Computed values

Task: estimate the r2SCAN+rVV10 on rescaled r2SCAN geometries result for the bound F–vacancy pair, with the vacancy on the Al site, in Mo<sub>3</sub>Al (space group Pm-3n, cubic) (nearest neighbors of F: 5 Mo) (remark: not checked against measurements).
Answer: interstitial F–vacancy binding energy without zero-point correction (positive = attractive) 2.65 eV and trapping energy of interstitial fluorine at the vacancy (positive if trapping is favourable, including r2SCAN zero-point energy) 2.68 eV

Task: estimate the RPBE on rescaled r2SCAN geometries result for the bound F–vacancy pair, with the vacancy on the Zr site, in zirconium(III) nitride (space group Fm-3m, cubic) (F coordinated by 3 Zr and 4 N) (remark: not checked against measurements).
Answer: interstitial F–vacancy binding energy without zero-point correction (positive = attractive) 1.41 eV and trapping energy of interstitial fluorine at the vacancy (positive if trapping is favourable, including r2SCAN zero-point energy) 1.43 eV